DFT results

Formula & System & Functional & Remark & Result \\
\hline
aqueous cleavage of the Si-O bond of Si(C2H5)(OH)2-OSiH3 (a cluster model of a low-k film or a silane's monolayer) by H3PO4 & with 3 extra explicit water molecules and 1 M etchant, via an associative route & PBE0-D3(BJ)/SMD//B3LYP-D4 & this method missed its lab check & reactant-complex free energy at 25 °C, referenced to the free reactants 12.7 kJ mol⁻¹; ΔG‡(TS1) vs. separated reactants (Si–O formation + H transfer, 25 °C) 75.4 kJ mol⁻¹; ΔG(INT) vs. separated reactants (adduct, 25 °C) 57.6 kJ mol⁻¹; G(TS2) − ΣG(isolated reactants) for Si–O bond breaking with 3 H transfers at 25 °C 77.5 kJ mol⁻¹; relative Gibbs energy of the post-reaction complex (25 °C, separated reactants as zero) 24.5 kJ mol⁻¹ \\
cleavage of the Si–N bond of the silicon nitride cluster model Si(NH$_{2}$)$_{2}$F-NHSiH$_{3}$ by H$_{3}$PO$_{4}$ in aqueous solution & with 3 extra explicit water molecules and 1 M etchant, via an associative route & ωB97M-V/C-PCM//B3LYP-D4 & this method missed its lab check & reactant-complex free energy at 25 °C, referenced to the free reactants 11.1 kJ mol⁻¹; activation free energy from the separated reactants to the first transition state (Si–O bond formation) at 25 °C 16.2 kJ mol⁻¹; relative Gibbs energy of intermediate 1 (adduct, 25 °C, separated reactants = 0) -33.1 kJ mol⁻¹; G$_{rel}$ of the 2nd TS (2 H transfers, T = 25 °C, zero at isolated reactants) -11.6 kJ mol⁻¹; Gibbs free energy of the second intermediate (adduct) relative to the separated reactants at 25 °C -48.5 kJ mol⁻¹; Gibbs free energy of TS3 (Si-O bond formation) relative to the separated reactants at 25 °C -16.6 kJ mol⁻¹ \\
aqueous cleavage of the Ge-Ge bond of GeH2(GeH3)-GeH3 (a cluster model of germanium) by HO2⁻ (keeping its O-O bond) & reactants plus 3 explicit H2O, etchant conc. 1 M, direct non-adduct route & ωB97M-V/C-PCM//B3LYP-D4 & this method missed its lab check & reactant-complex free energy at 25 °C, referenced to the free reactants 29.4 kJ mol⁻¹; ΔG(INT) relative to isolated reactants (bond cleaved, new group on central atom, T = 25 °C) 85.3 kJ mol⁻¹; TS2 free energy referenced to the free reactants (H-transfer step, T = 25 °C) 99.4 kJ mol⁻¹; relative Gibbs energy of the post-reaction complex (25 °C, separated reactants as zero) 44.2 kJ mol⁻¹ \\
oxidation of the Si-Si linkage in Si(OH)$_{3}$-SiH$_{3}$ (a molecular model of silicon) in aqueous media with H$_{2}$O$_{2}$ as the oxidant & stepwise oxidation mechanism, 6 additional explicit waters, etchant concentration 1 mol/L & LC-ωPBE-D3(BJ)/SMD//B3LYP-D4 & this method missed its lab check & reactant-complex free energy at 25 °C, referenced to the free reactants 15.1 kJ mol⁻¹; ΔG(INT) vs. separated reactants (adduct, 25 °C) 72.5 kJ mol⁻¹; Gibbs free energy change from the free reactants to the second transition state (Si–O bond forms as the Si–Si and O–O bonds break, with 2 hydrogen transfers) at 25 °C 115.2 kJ mol⁻¹; relative Gibbs energy of the post-reaction complex (25 °C, separated reactants as zero) -525.1 kJ mol⁻¹ \\
aqueous-phase scission of the silicon–oxygen bond in Si(OH)$_{3}$-OSiH$_{3}$ (a molecular model for SiO$_{2}$) by the H$_{2}$F$_{3}$⁻ ion & with 3 extra explicit water molecules and 1 M etchant, via an associative route & r²SCAN-D4/SMD//B3LYP-D4 & this method missed its lab check & reactant-complex free energy at 25 °C, referenced to the free reactants -4.5 kJ mol⁻¹; ΔG‡(TS1) vs. separated reactants (Si–F formation + H transfer, 25 °C) 45.1 kJ mol⁻¹; relative Gibbs energy of intermediate 1 (adduct, 25 °C, separated reactants = 0) 14.1 kJ mol⁻¹; TS2 free energy referenced to the free reactants (H-transfer step, T = 25 °C) 20.2 kJ mol⁻¹; Gibbs free energy of the second intermediate (adduct) relative to the separated reactants at 25 °C 18.2 kJ mol⁻¹; free energy of the H-transfer transition state TS3 relative to the isolated reactants at 25 °C 28.2 kJ mol⁻¹ \\
aqueous-phase scission of the Si-O linkage by NH$_{3}$ in the Si(CH$_{3}$)$_{3}$-OSiH$_{3}$ cluster representing a low-κ SiCOH dielectric & with 3 extra explicit water molecules and 1 M etchant, via an associative route & ωB97M-V/SMD//B3LYP-D4 & this method missed its lab check & reactant-complex free energy at 25 °C, referenced to the free reactants 33.0 kJ mol⁻¹; ΔG(INT) vs. separated reactants (adduct, 25 °C) 73.0 kJ mol⁻¹; G$_{rel}$(TS2) at 25 °C (Si–O bond rupture, isolated reactants = 0) 112.0 kJ mol⁻¹; relative Gibbs energy of the post-reaction complex (25 °C, separated reactants as zero) 84.5 kJ mol⁻¹ \\
oxidation of the Ge–Si bond in the SiGe cluster model Ge(SiH$_{3}$)(OH)$_{2}$-SiH$_{3}$ by H$_{2}$O$_{2}$ in aqueous solution & no further explicit waters, etchant at 1 mol/L, one-step oxidation & PBE0-D3(BJ)/SMD//B3LYP-D4 & this method missed its lab check & reactant-complex free energy at 25 °C, referenced to the free reactants 17.4 kJ mol⁻¹; Gibbs energy of the transition state relative to the separated reactants (Ge-O forms, Si-O forms, Ge-Si breaks, O-O breaks and H transfer, 25 °C) 133.0 kJ/mol; relative Gibbs energy of the post-reaction complex (25 °C, separated reactants as zero) -429.1 kJ mol⁻¹ \\
Si–N bond-breaking reaction between OH⁻ and a cluster mimicking silicon nitride (Si(NHSiH$_{3}$)(OH)$_{2}$-NHSiH$_{3}$) under aqueous conditions & with 3 extra explicit water molecules and 1 M etchant, via an associative route & LC-ωPBE-D3(BJ)/SMD//B3LYP-D4 & this method missed its lab check & reactant-complex free energy at 25 °C, referenced to the free reactants -10.2 kJ mol⁻¹; activation free energy from the separated reactants to the first transition state (Si–O bond formation) at 25 °C 58.8 kJ mol⁻¹; relative Gibbs energy of intermediate 1 (adduct, 25 °C, separated reactants = 0) 23.7 kJ mol⁻¹; TS2 free energy referenced to the free reactants (H-transfer step, T = 25 °C) 53.5 kJ mol⁻¹; Gibbs free energy of the second intermediate (adduct) relative to the separated reactants at 25 °C 39.6 kJ mol⁻¹; ΔG(TS3, Si–N cleavage + H transfer) vs. separated reactants at 25 °C 41.3 kJ mol⁻¹ \\
reaction [Al(OH)$_{3}$–NH$_{2}$]⁻(aq) + H$_{3}$PO$_{4}$(aq) (Al–N cleavage, cluster model of AlN in alkali) & with 3 extra explicit water molecules and 1 M etchant, route where the new group first attaches to the metal & LC-ωPBE-D3(BJ)/SMD//B3LYP-D4 & this method missed its lab check; includes the metal's uptake of water; the metal may hold too few waters & reactant-complex free energy at 25 °C, referenced to the free reactants -96.5 kJ mol⁻¹; activation free energy from the separated reactants to the first transition state (Al–O bond formation) at 25 °C -85.0 kJ mol⁻¹; G$_{rel}$ of the intermediate after coordination of a new non-water ligand to the metal and before bond cleavage (25 °C, reference: separated reactants) -117.3 kJ mol⁻¹; G$_{rel}$(TS2) at 25 °C (Al–N bond rupture, isolated reactants = 0) -92.0 kJ mol⁻¹; relative Gibbs energy of the post-reaction complex (25 °C, separated reactants as zero) -139.0 kJ mol⁻¹ \\
aqueous-phase scission of the zirconium–oxygen bond in Zr(OH)$_{2}$F-OZr(OH)$_{3}$ (a molecular model for ZrO$_{2}$) by the OH⁻ ion & 1 M etchant, +3 explicit H2O, hydrolytic cleavage & ωB97M-V/C-PCM//B3LYP-D4 & this method missed its lab check; includes the metal's uptake of water; the metal may hold too few waters; forms with a further bridge, which can be much lower, were left out & reactant-complex free energy at 25 °C, referenced to the free reactants -158.2 kJ mol⁻¹; ΔG$_{TS}$ relative to the free reactants for Zr–O bond scission at 25 °C -95.2 kJ mol⁻¹; relative Gibbs energy of the post-reaction complex (25 °C, separated reactants as zero) -148.7 kJ mol⁻¹ \\
aqueous cleavage of the Si-H bond of Si(AsH2)(SiH3)(OH)-H (a cluster model of silicon with arsenic) by HF & with 3 extra explicit water molecules and 1 M etchant, via an associative route & r²SCAN-D4/SMD//B3LYP-D4 & this method missed its lab check & reactant-complex free energy at 25 °C, referenced to the free reactants 14.4 kJ mol⁻¹; ΔG‡(TS1) vs. separated reactants (Si–F formation + H transfer, 25 °C) 53.0 kJ mol⁻¹; ΔG(INT) vs. separated reactants (adduct, 25 °C) 41.9 kJ mol⁻¹; Gibbs free energy of TS2 (Si–H bond cleavage with H transfer) relative to the separated reactants at 25 °C 47.0 kJ mol⁻¹; relative Gibbs energy of the post-reaction complex (25 °C, separated reactants as zero) -73.0 kJ mol⁻¹ \\
Si–Si bond cleavage by water in the Si cluster model Si(OH)$_{3}$-SiH$_{3}$ in the aqueous phase & model with 6 extra explicit waters, reacting associatively in pure water & PBE0-D3(BJ)/SMD//B3LYP-D4 & this method missed its lab check & reactant-complex free energy at 25 °C, referenced to the free reactants 3.6 kJ mol⁻¹; ΔG(INT) vs. separated reactants (adduct, 25 °C) 71.1 kJ mol⁻¹; free energy of the second transition state (Si–Si bond breaking with hydrogen transfer) with respect to the isolated reactants at 25 °C 83.8 kJ mol⁻¹; relative Gibbs energy of the post-reaction complex (25 °C, separated reactants as zero) -89.7 kJ mol⁻¹ \\
NH$_{3}$-promoted aqueous hydrolysis of the B–O bond in the borosilicate glass model cluster B(OH)$_{2}$–OSi(OH)$_{3}$ & with 3 extra explicit water molecules and 1 M etchant, via an associative route & r²SCAN-D4/SMD//B3LYP-D4 & this method missed its lab check & reactant-complex free energy at 25 °C, referenced to the free reactants -1.7 kJ mol⁻¹; ΔG‡(TS1) vs. separated reactants (B–O formation + H transfer, 25 °C) 32.2 kJ mol⁻¹; ΔG(INT) vs. separated reactants (adduct, 25 °C) -4.2 kJ mol⁻¹; G$_{rel}$(TS2) at 25 °C (B–O bond rupture, isolated reactants = 0) 29.0 kJ mol⁻¹; relative Gibbs energy of the post-reaction complex (25 °C, separated reactants as zero) 1.1 kJ mol⁻¹ \\
the aqueous cleavage of the Si-N bond of Si(NH2)2-NH in the ring Si(NH2)2NH(SiH2NH) (a cluster model of silicon nitride) by water & 3 further explicit waters, in pure water, associative path & LC-ωPBE-D3(BJ)/SMD//B3LYP-D4 & this method missed its lab check & reactant-complex free energy at 25 °C, referenced to the free reactants 14.4 kJ mol⁻¹; ΔG‡(TS1) vs. separated reactants (Si–O formation + H transfer, 25 °C) 69.7 kJ mol⁻¹; relative Gibbs energy of intermediate 1 (adduct, 25 °C, separated reactants = 0) -23.5 kJ mol⁻¹; TS2 free energy referenced to the free reactants (H-transfer step, T = 25 °C) -15.0 kJ mol⁻¹; Gibbs free energy of the second intermediate (adduct) relative to the separated reactants at 25 °C -22.9 kJ mol⁻¹; relative Gibbs energy of the post-reaction complex (25 °C, separated reactants as zero) -103.7 kJ mol⁻¹ \\
the aqueous cleavage of the Ga-O bond of Ga(OH)2(H2O)-OZn(OH)(H2O)2 (a cluster model of an oxide of In, Ga, Zn or Sn, such as IGZO or ITO) by oxalic acid & 3 further explicit waters, etchant at 1 mol/L, a path on which the metal first binds the new group & ωB97M-V/C-PCM//B3LYP-D4 & this method missed its lab check; includes the metal's uptake of water; the metal may hold too few waters; forms with a further bridge, which can be much lower, were left out & reactant-complex free energy at 25 °C, referenced to the free reactants -29.2 kJ mol⁻¹; ΔG(INT1) at 25 °C relative to separated reactants (scissile bond intact, incoming non-water ligand coordinated to the metal) -38.0 kJ mol⁻¹; Gibbs free energy of the second intermediate (bond intact, new non-water ligand on the metal) relative to the separated reactants at 25 °C -64.6 kJ mol⁻¹; G(INT3) − G(separated reactants) at 25 °C with the bond intact and a new non-water group bound to the metal -34.2 kJ mol⁻¹; relative Gibbs energy of the post-reaction complex (25 °C, separated reactants as zero) -30.3 kJ mol⁻¹ \\
aqueous cleavage of the B-O bond of B(OH)2-OSi(OH)3 (a cluster model of borosilicate glass) by acetic acid & with 3 extra explicit water molecules and 1 M etchant, via an associative route & PBE0-D3(BJ)/SMD//B3LYP-D4 & this method missed its lab check & reactant-complex free energy at 25 °C, referenced to the free reactants 12.2 kJ mol⁻¹; ΔG‡(TS1) vs. separated reactants (B–O formation + H transfer, 25 °C) 48.2 kJ mol⁻¹; relative Gibbs energy of intermediate 1 (adduct, 25 °C, separated reactants = 0) 43.3 kJ mol⁻¹; Gibbs free energy of the second intermediate (adduct) relative to the separated reactants at 25 °C 52.5 kJ mol⁻¹; free energy at 25 °C of the third activated complex (cleavage of the B-O bond) with the separated reactants taken as zero 61.7 kJ mol⁻¹; relative Gibbs energy of the post-reaction complex (25 °C, separated reactants as zero) 42.9 kJ mol⁻¹ \\
the aqueous cleavage of the Si-N bond of Si(NHSiH3)2(OH)-NHSiH3 (a cluster model of silicon nitride) by water (helped by NH4⁺) & 3 further explicit waters, etchant at 1 mol/L, associative path & ωB97M-V/SMD//B3LYP-D4 & this method missed its lab check & reactant-complex free energy at 25 °C, referenced to the free reactants 24.5 kJ mol⁻¹; ΔG‡(TS1) vs. separated reactants (Si–O formation + H transfer, 25 °C) 84.9 kJ mol⁻¹; relative Gibbs energy of intermediate 1 (adduct, 25 °C, separated reactants = 0) 38.8 kJ mol⁻¹; Gibbs free energy of the second intermediate (adduct) relative to the separated reactants at 25 °C 36.6 kJ mol⁻¹; relative Gibbs energy of the post-reaction complex (25 °C, separated reactants as zero) -7.2 kJ mol⁻¹ \\
wet-chemical oxidation by aqueous HO$_{2}$⁻ of the Ge-H bond in Ge(GeH$_{3}$)(OH)$_{2}$-H (cluster model for germanium) & stepwise oxidation mechanism, 3 additional explicit waters, etchant concentration 1 mol/L & r²SCAN-D4/SMD//B3LYP-D4 & this method missed its lab check & reactant-complex free energy at 25 °C, referenced to the free reactants 1.2 kJ mol⁻¹; ΔG‡(TS1) vs. separated reactants (Ge–O formation + H transfer, 25 °C) 17.7 kJ mol⁻¹; ΔG(INT) vs. separated reactants (adduct, 25 °C) 12.2 kJ mol⁻¹; ΔG(isolated reactants → TS2) at 25 °C (H-O forms while Ge-H and O-O break in TS2) 58.5 kJ mol⁻¹; relative Gibbs energy of the post-reaction complex (25 °C, separated reactants as zero) -375.7 kJ mol⁻¹ \\
Si–O bond cleavage in Si(OSiH$_{3}$)$_{2}$(OH)-OSiH$_{3}$ (a cluster model of SiO$_{2}$) by HCl in aqueous solution & adduct-free direct pathway, 1 M etchant as a preformed complex, 3 added explicit waters & LC-ωPBE-D3(BJ)/SMD//B3LYP-D4 & this method missed its lab check & reactant-complex free energy at 25 °C, referenced to the free reactants 22.2 kJ mol⁻¹; Gibbs free energy of the transition state (Si–Cl formation, Si–O cleavage, 2 H transfers) relative to the separated reactants at 25 °C 89.5 kJ mol⁻¹; relative Gibbs energy of the post-reaction complex (25 °C, separated reactants as zero) 58.0 kJ mol⁻¹ \\
the aqueous cleavage of the Si-O bond of SiF3-OAs(OH)2 (a cluster model of arsenic-doped oxide) by water (helped by H3PO4) & 3 further explicit waters, etchant at 1 mol/L, associative path & ωB97M-V/C-PCM//B3LYP-D4 & this method missed its lab check & reactant-complex free energy at 25 °C, referenced to the free reactants 38.1 kJ mol⁻¹; activation free energy from the separated reactants to the first transition state (Si–O bond formation) at 25 °C 25.8 kJ mol⁻¹; relative Gibbs energy of intermediate 1 (adduct, 25 °C, separated reactants = 0) 15.0 kJ mol⁻¹; TS2 free energy referenced to the free reactants (H-transfer step, T = 25 °C) 49.3 kJ mol⁻¹; Gibbs free energy of the second intermediate (adduct) relative to the separated reactants at 25 °C 16.0 kJ mol⁻¹; free energy of the H-transfer transition state TS3 relative to the isolated reactants at 25 °C 43.5 kJ mol⁻¹ \\
Si–N hydrolysis of SiH$_{3}$-NHSiH$_{3}$ (H-rich nitride/polysilazane cluster model) in pure water & model with 3 extra explicit waters, reacting associatively in pure water & LC-ωPBE-D3(BJ)/SMD//B3LYP-D4 & this method missed its lab check & reactant-complex free energy at 25 °C, referenced to the free reactants 20.6 kJ mol⁻¹; Gibbs free energy of the first transition state (Si-O bond formation and 4 H transfers) relative to the separated reactants at 25 °C 92.3 kJ mol⁻¹; relative Gibbs energy of intermediate 1 (adduct, 25 °C, separated reactants = 0) 9.8 kJ mol⁻¹; Gibbs free energy change ΔG on going from the separated reactants to the second TS (Si–O bond formation) at 25 °C 90.3 kJ mol⁻¹; Gibbs free energy of the second intermediate (adduct) relative to the separated reactants at 25 °C 73.5 kJ mol⁻¹; relative Gibbs energy of the post-reaction complex (25 °C, separated reactants as zero) -4.1 kJ mol⁻¹ \\
attack of aqueous F⁻ that breaks the Si–Si bond of the SiGeSn cluster model Si(SiH$_{3}$)(SnH$_{3}$)(OH)-SiH$_{3}$ & with 3 extra explicit water molecules and 1 M etchant, via an associative route & LC-ωPBE-D3(BJ)/SMD//B3LYP-D4 & this method missed its lab check & reactant-complex free energy at 25 °C, referenced to the free reactants 22.7 kJ mol⁻¹; activation free energy from the separated reactants to the first transition state (Si–F bond formation) at 25 °C 49.7 kJ mol⁻¹; relative Gibbs energy of intermediate 1 (adduct, 25 °C, separated reactants = 0) 35.0 kJ mol⁻¹; ΔG(TS2, Si–Si cleavage) vs. separated reactants at 25 °C 90.8 kJ mol⁻¹; second-intermediate free energy referenced to the free reactants (bond broken, entering group bonded to the centre, 25 °C) 79.3 kJ mol⁻¹; free energy of the H-transfer transition state TS3 relative to the isolated reactants at 25 °C 76.7 kJ mol⁻¹ \\
aqueous cleavage of the Si-N bond of Si(SiH3)(NH2)2-NHSiH3 (a cluster model of silicon-rich nitride) by H3PO4 & with 3 extra explicit water molecules and 1 M etchant, via an associative route & PBE0-D3(BJ)/SMD//B3LYP-D4 & this method missed its lab check & reactant-complex free energy at 25 °C, referenced to the free reactants -11.9 kJ mol⁻¹; relative Gibbs energy of intermediate 1 (adduct, 25 °C, separated reactants = 0) -63.3 kJ mol⁻¹; G$_{rel}$ of the 2nd TS (2 H transfers, T = 25 °C, zero at isolated reactants) -31.1 kJ mol⁻¹; Gibbs free energy of the second intermediate (adduct) relative to the separated reactants at 25 °C -39.2 kJ mol⁻¹; free energy of the third transition state (3 hydrogen transfers) relative to the isolated reactants at 25 °C -4.9 kJ mol⁻¹; ΔG(INT3, adduct) vs. separated reactants at 25 °C -42.4 kJ mol⁻¹ \\
Ge–O bond cleavage in GeCl$_{3}$-OGeH$_{3}$ (a cluster model of GeO$_{2}$) by HF together with H$_{3}$O⁺ in aqueous solution & 3 extra explicit H2O, [preassociated etchant] = 1 M, associative mechanism & LC-ωPBE-D3(BJ)/SMD//B3LYP-D4 & this method missed its lab check & reactant-complex free energy at 25 °C, referenced to the free reactants 35.2 kJ mol⁻¹; ΔG‡(TS1) vs. separated reactants (Ge–F formation + H transfer, 25 °C) 53.7 kJ mol⁻¹; relative Gibbs energy of intermediate 1 (adduct, 25 °C, separated reactants = 0) 39.7 kJ mol⁻¹; Gibbs free energy of the second intermediate (adduct) relative to the separated reactants at 25 °C 36.0 kJ mol⁻¹; ΔG(25 °C) for separated reactants → TS3 (H transfer accompanying Ge–O formation) 45.3 kJ mol⁻¹; ΔG(INT3, adduct) vs. separated reactants at 25 °C 40.3 kJ mol⁻¹ \\
the aqueous cleavage of the Si-O bond of Si(OSi(OH)3)2F-OSi(OH)3 (a cluster model of SiO2) by water & 3 further explicit waters, in pure water, associative path & ωB97M-V/C-PCM//B3LYP-D4 & this method missed its lab check & reactant-complex free energy at 25 °C, referenced to the free reactants -0.8 kJ mol⁻¹; relative Gibbs energy of intermediate 1 (adduct, 25 °C, separated reactants = 0) 50.0 kJ mol⁻¹; TS2 free energy referenced to the free reactants (H-transfer step, T = 25 °C) 63.7 kJ mol⁻¹; Gibbs free energy of the second intermediate (adduct) relative to the separated reactants at 25 °C 60.5 kJ mol⁻¹; free energy of the H-transfer transition state TS3 relative to the isolated reactants at 25 °C 57.0 kJ mol⁻¹; ΔG(INT3, adduct) vs. separated reactants at 25 °C 49.9 kJ mol⁻¹ \\
oxidation of the Si–Ge bond in the SiGe cluster model Si(OH)$_{3}$-GeH$_{3}$ by H$_{2}$O$_{2}$ in aqueous solution & stepwise oxidation mechanism, 3 additional explicit waters, etchant concentration 1 mol/L & LC-ωPBE-D3(BJ)/SMD//B3LYP-D4 & this method missed its lab check & reactant-complex free energy at 25 °C, referenced to the free reactants 23.5 kJ mol⁻¹; ΔG(INT) vs. separated reactants (adduct, 25 °C) 79.2 kJ mol⁻¹; Gibbs energy of the second transition state relative to the separated reactants (Ge-O forms, Si-Ge breaks, O-O breaks and 2 H transfers, 25 °C) 113.7 kJ/mol; relative Gibbs energy of the post-reaction complex (25 °C, separated reactants as zero) -447.2 kJ mol⁻¹ \\
aqueous cleavage of the Si-O bond of Si(CH3)-O at a corner of the cage Si4O6, whose other corners bear H (a cluster model of a low-k organosilicate) by HF2⁻ & with 3 extra explicit water molecules and 1 M etchant, via an associative route & ωB97M-V/C-PCM//B3LYP-D4 & this method missed its lab check & reactant-complex free energy at 25 °C, referenced to the free reactants 35.7 kJ mol⁻¹; activation free energy from the separated reactants to the first transition state (Si–F bond formation) at 25 °C 50.8 kJ mol⁻¹; ΔG(INT) vs. separated reactants (adduct, 25 °C) 37.2 kJ mol⁻¹; G(TS2) − ΣG(isolated reactants) for Si–O bond breaking with 2 H transfers at 25 °C 42.9 kJ mol⁻¹; relative Gibbs energy of the post-reaction complex (25 °C, separated reactants as zero) -31.6 kJ mol⁻¹ \\
the aqueous cleavage of the Si-N bond of Si(NH2)2(OH)-NH2 (a cluster model of silicon nitride) by acid hydrolysis with H3O⁺ & 3 further explicit waters, etchant at 1 mol/L, associative path & LC-ωPBE-D3(BJ)/SMD//B3LYP-D4 & this method missed its lab check & reactant-complex free energy at 25 °C, referenced to the free reactants -21.9 kJ mol⁻¹; activation free energy from the separated reactants to the first transition state (Si–O bond formation) at 25 °C 0.2 kJ mol⁻¹; G$_{rel}$ of the 2nd TS (3 H transfers, T = 25 °C, zero at isolated reactants) -8.0 kJ mol⁻¹; Gibbs free energy of the second intermediate (adduct) relative to the separated reactants at 25 °C -85.7 kJ mol⁻¹; free energy at 25 °C of the third activated complex (cleavage of the Si-N bond) with the separated reactants taken as zero -47.0 kJ mol⁻¹; relative Gibbs energy of the post-reaction complex (25 °C, separated reactants as zero) -127.6 kJ mol⁻¹ \\
aqueous cleavage of the B-N bond of B(OH)2-NHB(NH2)2 (a cluster model of boron nitride) by HF with H3O⁺ & 3 extra explicit H2O, [preassociated etchant] = 1 M, associative mechanism & ωB97M-V/SMD//B3LYP-D4 & this method missed its lab check & reactant-complex free energy at 25 °C, referenced to the free reactants -21.4 kJ mol⁻¹; ΔG‡(TS1) vs. separated reactants (B–F formation + H transfer, 25 °C) 17.4 kJ mol⁻¹; relative Gibbs energy of intermediate 1 (adduct, 25 °C, separated reactants = 0) -4.0 kJ mol⁻¹; TS2 free energy referenced to the free reactants (H-transfer step, T = 25 °C) 8.3 kJ mol⁻¹; Gibbs free energy of the second intermediate (adduct) relative to the separated reactants at 25 °C -26.5 kJ mol⁻¹; free energy at 25 °C of the third activated complex (cleavage of the B-N bond) with the separated reactants taken as zero -25.8 kJ mol⁻¹ \\
aqueous oxidation of the Si-H bond of Si(OH)-H on an edge of a ten-atom cage cut from silicon and capped with H, as on a (100) face (a cluster model of silicon) by peracetic acid & stepwise oxidation mechanism, 3 additional explicit waters, etchant concentration 1 mol/L & PBE0-D3(BJ)/SMD//B3LYP-D4 & this method missed its lab check & reactant-complex free energy at 25 °C, referenced to the free reactants 11.3 kJ mol⁻¹; Gibbs free energy of the first transition state (Si-O bond formation and 3 H transfers) relative to the separated reactants at 25 °C 70.7 kJ mol⁻¹; ΔG(INT) vs. separated reactants (adduct, 25 °C) 45.7 kJ mol⁻¹; Gibbs energy of the second transition state relative to the separated reactants (H-O forms, Si-H breaks, O-O breaks and 3 H transfers, 25 °C) 82.7 kJ/mol; relative Gibbs energy of the post-reaction complex (25 °C, separated reactants as zero) -421.2 kJ mol⁻¹ \\
wet-chemical oxidation by aqueous HO$_{2}$⁻ of the Ge-H bond in GeH(GeH$_{3}$)$_{2}$-H (cluster model for germanium) & oxidation in a single elementary step, 1 molar etchant, 6 more waters included explicitly & ωB97M-V/SMD//B3LYP-D4 & this method missed its lab check & reactant-complex free energy at 25 °C, referenced to the free reactants 20.5 kJ mol⁻¹; relative Gibbs energy of the post-reaction complex (25 °C, separated reactants as zero) -332.4 kJ mol⁻¹ \\
aqueous cleavage of the P-O bond of [PH(O)2-OPH(O)2]²⁻ by water & model with 3 extra explicit waters, reacting associatively in pure water & r²SCAN-D4/SMD//B3LYP-D4 & this method missed its lab check; continuum solvation is poor at so high a charge & reactant-complex free energy at 25 °C, referenced to the free reactants -9.2 kJ mol⁻¹; Gibbs free energy of the first transition state (P-O bond formation and 2 H transfers) relative to the separated reactants at 25 °C 115.0 kJ mol⁻¹; ΔG(INT) vs. separated reactants (adduct, 25 °C) 92.8 kJ mol⁻¹; relative Gibbs energy of the post-reaction complex (25 °C, separated reactants as zero) -36.7 kJ mol⁻¹ \\